Calculated properties

HSE run on a stack of HfO2 on GaAs(110), interface 1, the upper (110) face of GaAs against HfO2 (remark: one small model of the interface; this method missed its lab check) finished: valence band offset (VBM of GaAs less that of amorphous HfO2) = 3.49 eV, conduction band offset (CBM of amorphous HfO2 less that of GaAs) = 0.81 eV
r²SCAN run on a stack of Al2O3 on As-terminated GaAs(001), interface 2, the lower As-terminated (001) face of GaAs against Al2O3 (remark: one small model of the interface; the same calculation in HSE06 missed its lab check) finished: valence band offset (VBM of GaAs less that of amorphous Al2O3) = 3.05 eV, conduction band offset (CBM of amorphous Al2O3 less that of GaAs) = 0.47 eV
TASK run on stack of Al2O3 on 4H-SiC(0001), interface 1, the Si face, (0001), of 4H-SiC against Al2O3 (remark: one small model of the interface; the same calculation in HSE06 missed its lab check) finished: valence band offset (VBM of 4H-SiC less that of amorphous Al2O3) = 1.39 eV, conduction band offset (CBM of amorphous Al2O3 less that of 4H-SiC) = 1.78 eV
rev-vdW-DF2 with spin-orbit coupling run on 2D heterojunction of monolayer BN and polar α-In₂Se₃-structured monolayer In₂Te₃, √3×√3 on 1×1 cells, rotated by 30°, the polar layer strained to fit, the polar layer's dipole towards BN, which lies on its fourfold side (remark: not checked against measurements) finished: valence band offset (BN's edge minus the polar layer's) = -1.536 eV, valence band edge of BN relative to the vacuum below the polar layer = -6.998 eV
HSE run on Si₄O₅N₂ on Si(001), interface 1 (remark: one small model of the interface; this method missed its lab check) finished: valence band offset (VBM of Si less that of amorphous Si4O5N2) = 2.49 eV, conduction band offset (CBM of amorphous Si4O5N2 less that of Si) = 2.38 eV
rev-vdW-DF2 run on monolayer HfSe2 on a polar monolayer of α-In2Se3-type In2S3, 1×1 on 1×1 cells, the polar layer strained to fit, the polar layer's dipole towards HfSe2, which lies on its fourfold side (remark: not checked against measurements) finished: valence band offset (HfSe2's edge minus the polar layer's) = -0.229 eV, valence band edge of HfSe2 relative to the vacuum below the polar layer = -7.160 eV, conduction band offset (HfSe2's edge minus the polar layer's) = -0.899 eV, conduction band edge of HfSe2 relative to the vacuum below the polar layer = -6.674 eV
HSE run on a stack of orthorhombic HfO2(100) on amorphous SiO2, interface 1 (remark: one small model of the interface; this method missed its lab check) finished: valence band offset (VBM of orthorhombic HfO2 less that of amorphous SiO2) = 0.56 eV, conduction band offset (CBM of amorphous SiO2 less that of orthorhombic HfO2) = 0.88 eV
r2SCAN+rVV10 run on bilayer heterojunction with a WS₂ top layer and a polar CuInP₂S₆ bottom layer, 2×2 on 1×1 cells, the polar layer strained to fit, the polar layer's dipole away from WS2, which lies on its side without the Cu (remark: not checked against measurements) finished: valence band offset (WS2's edge minus the polar layer's) = 0.743 eV, valence band edge of WS2 relative to the vacuum below the polar layer = -5.425 eV, conduction band offset (WS2's edge minus the polar layer's) = 1.048 eV, conduction band edge of WS2 relative to the vacuum below the polar layer = -3.490 eV
HSE run on a stack of pseudomorphic Al0.25Ga0.75N on GaN(0001), interface 1, the Ga face, (0001), of GaN against Al0.25Ga0.75N (remark: the alloy is an ordered stand-in; this method missed its lab check) finished: valence band offset (VBM of GaN less that of Al0.25Ga0.75N) = 0.22 eV
HISS run on SiO₂ on Si(110), interface 1 (remark: one small model of the interface; the same calculation in HSE06 missed its lab check) finished: valence band offset (VBM of Si less that of amorphous SiO2) = 4.01 eV, conduction band offset (CBM of amorphous SiO2 less that of Si) = 3.12 eV
HISS run on stack of SiO2 on Si0.5Ge0.5(001) strained to Si, interface 2 (remark: one small model of the interface; the alloy is an ordered stand-in; the same calculation in HSE06 missed its lab check) finished: valence band offset (VBM of Si0.5Ge0.5 less that of amorphous SiO2) = 5.21 eV, conduction band offset (CBM of amorphous SiO2 less that of Si0.5Ge0.5) = 2.35 eV
TASK run on stack of h-BN on monolayer MoS2, interface 1 (remark: the same calculation in HSE06 missed its lab check) finished: valence band offset (VBM of monolayer MoS2 less that of h-BN) = 0.23 eV, conduction band offset (CBM of h-BN less that of monolayer MoS2) = 3.89 eV
HISS run on a stack of Si3N4 on the polar faces of Al0.25Ga0.75N, interface 2, the N face, (000-1), of Al0.25Ga0.75N against Si3N4 (remark: one small model of the interface; the same calculation in HSE06 missed its lab check) finished: valence band offset (VBM of Al0.25Ga0.75N less that of amorphous Si3N4) = -0.45 eV, conduction band offset (CBM of amorphous Si3N4 less that of Al0.25Ga0.75N) = 1.12 eV
HSE run on stack of SiO2 on 4H-SiC(11-20), interface 1 (remark: one small model of the interface; this method missed its lab check) finished: valence band offset (VBM of 4H-SiC less that of amorphous SiO2) = 2.41 eV, conduction band offset (CBM of amorphous SiO2 less that of 4H-SiC) = 1.93 eV
r²SCAN run on a-Y₂O₃/a-SiO₂ heterojunction, interface 1 (remark: one small model of the interface; the same calculation in HSE06 missed its lab check) finished: valence band offset (VBM of amorphous Y2O3 less that of amorphous SiO2) = 1.26 eV, conduction band offset (CBM of amorphous SiO2 less that of amorphous Y2O3) = 0.92 eV
rev-vdW-DF2 run on 2D heterojunction of monolayer PtS₂ and polar α-In₂Se₃-structured monolayer Ga₂S₃, 1×1 on 1×1 cells, the polar layer strained to fit, the polar layer's dipole towards PtS2, which lies on its fourfold side (remark: not checked against measurements) finished: valence band offset (PtS2's edge minus the polar layer's) = -0.750 eV, valence band edge of PtS2 relative to the vacuum below the polar layer = -7.576 eV, conduction band edge of PtS2 relative to the vacuum below the polar layer = -5.992 eV
r²SCAN run on a-La₂O₃/a-HfO₂ heterojunction, interface 1 (remark: one small model of the interface; the same calculation in HSE06 missed its lab check) finished: valence band offset (VBM of amorphous La2O3 less that of amorphous HfO2) = 0.57 eV, conduction band offset (CBM of amorphous HfO2 less that of amorphous La2O3) = 0.15 eV
r²SCAN run on a stack of amorphous SiO2 on amorphous InGaZnO4 (model 2), interface 2 (remark: one small model of the interface; the same calculation in HSE06 missed its lab check) finished: valence band offset (VBM of amorphous InGaZnO4 less that of amorphous SiO2) = 0.70 eV, conduction band offset (CBM of amorphous SiO2 less that of amorphous InGaZnO4) = 4.15 eV
HISS run on a-HfO₂/a-Al₂O₃ heterojunction, interface 2 (remark: one small model of the interface; the same calculation in HSE06 missed its lab check) finished: valence band offset (VBM of amorphous HfO2 less that of amorphous Al2O3) = -0.17 eV, conduction band offset (CBM of amorphous Al2O3 less that of amorphous HfO2) = 0.32 eV
TASK run on a stack of SiO2 on diamond(111), interface 2 (remark: one small model of the interface; the same calculation in HSE06 missed its lab check) finished: valence band offset (VBM of diamond less that of amorphous SiO2) = 3.70 eV, conduction band offset (CBM of amorphous SiO2 less that of diamond) = 0.47 eV
HISS run on stack of Si3N4 on GaN(1-100), interface 1 (remark: one small model of the interface; the same calculation in HSE06 missed its lab check) finished: valence band offset (VBM of GaN less that of amorphous Si3N4) = -0.62 eV, conduction band offset (CBM of amorphous Si3N4 less that of GaN) = 1.84 eV
TASK run on stack of Al2O3 on In-terminated InAs(001), interface 1, the upper cation-terminated (001) face of InAs against Al2O3 (remark: one small model of the interface; the same calculation in HSE06 missed its lab check) finished: valence band offset (VBM of InAs less that of amorphous Al2O3) = 1.86 eV, conduction band offset (CBM of amorphous Al2O3 less that of InAs) = 3.68 eV
HISS run on a stack of pseudomorphic Si0.5Ge0.5 on Si(001), interface 2 (remark: the same calculation in HSE06 missed its lab check) finished: valence band offset (VBM of Si0.5Ge0.5 less that of Si) = 0.55 eV
r2SCAN+rVV10 run on monolayer PtSe2 on a polar monolayer of α-In2Se3-type Ga2Se3, 1×1 on 1×1 cells, the polar layer strained to fit, the polar layer's dipole away from PtSe2, which lies on its sixfold side (remark: not checked against measurements) finished: valence band offset (PtSe2's edge minus the polar layer's) = 0.389 eV, valence band edge of PtSe2 relative to the vacuum below the polar layer = -4.465 eV, conduction band offset (PtSe2's edge minus the polar layer's) = 0.547 eV, conduction band edge of PtSe2 relative to the vacuum below the polar layer = -2.932 eV
r²SCAN run on a-La₂O₃/a-SiO₂ heterojunction, interface 1 (remark: one small model of the interface; the same calculation in HSE06 missed its lab check) finished: valence band offset (VBM of amorphous La2O3 less that of amorphous SiO2) = 1.84 eV, conduction band offset (CBM of amorphous SiO2 less that of amorphous La2O3) = 0.79 eV
HSE run on a stack of amorphous Al2O3 on ZnO(11-20), interface 2 (remark: one small model of the interface; this method missed its lab check) finished: valence band offset (VBM of ZnO less that of amorphous Al2O3) = 0.61 eV, conduction band offset (CBM of amorphous Al2O3 less that of ZnO) = 2.31 eV
TASK run on HfO₂/SiO₂ stack on a (001)-oriented silicon substrate, with SiO₂ next to the silicon, interface 2, the first interface of SiO2 with HfO2 (remark: one small model of the interface; the same calculation in HSE06 missed its lab check) finished: valence band offset (VBM of amorphous SiO2 less that of amorphous HfO2) = -0.33 eV, conduction band offset (CBM of amorphous HfO2 less that of amorphous SiO2) = -2.85 eV
HSE06 on r2SCAN+rVV10 geometries run on monolayer MoS2 on a polar monolayer of CuGaP2Se6, 2×2 on 1×1 cells, the polar layer strained to fit, the polar layer's dipole away from MoS2, which lies on its side without the Cu (remark: not checked against measurements) finished: valence band offset (MoS2's edge minus the polar layer's) = 0.064 eV, valence band edge of MoS2 relative to the vacuum below the polar layer = -5.973 eV, conduction band offset (MoS2's edge minus the polar layer's) = 0.314 eV, conduction band edge of MoS2 relative to the vacuum below the polar layer = -3.825 eV
TASK run on stack of HfO2/SiO2 on Si0.75Ge0.25(001) strained to Si, interface 2, the first interface of SiO2 with HfO2 (remark: one small model of the interface; the alloy is an ordered stand-in; the same calculation in HSE06 missed its lab check) finished: valence band offset (VBM of amorphous SiO2 less that of amorphous HfO2) = -0.33 eV, conduction band offset (CBM of amorphous HfO2 less that of amorphous SiO2) = -2.85 eV
HSE run on a-Al₂O₃/a-InGaZnO₄ heterojunction, interface 2 (remark: one small model of the interface; this method missed its lab check) finished: valence band offset (VBM of amorphous InGaZnO4 less that of amorphous Al2O3) = -0.13 eV, conduction band offset (CBM of amorphous Al2O3 less that of amorphous InGaZnO4) = 2.95 eV
rev-vdW-DF2 with spin-orbit coupling run on bilayer heterojunction with a SnSe₂ top layer and a polar CuInP₂Se₆ bottom layer, √3×√3 on 1×1 cells, rotated by 30°, the polar layer strained to fit, the polar layer's dipole towards SnSe2, which lies on its side with the Cu (remark: not checked against measurements) finished: valence band offset (SnSe2's edge minus the polar layer's) = -0.177 eV, valence band edge of SnSe2 relative to the vacuum below the polar layer = -6.209 eV, conduction band offset (SnSe2's edge minus the polar layer's) = -0.062 eV, conduction band edge of SnSe2 relative to the vacuum below the polar layer = -5.475 eV
optB86b-vdW run on monolayer WSe2 on a polar monolayer of α-In2Se3-type Ga2Se3, 2×2 on √3×√3 cells, rotated by 30°, the polar layer strained to fit, the polar layer's dipole towards WSe2, which lies on its fourfold side (remark: not checked against measurements) finished: valence band offset (WSe2's edge minus the polar layer's) = -0.203 eV, valence band edge of WSe2 relative to the vacuum below the polar layer = -6.355 eV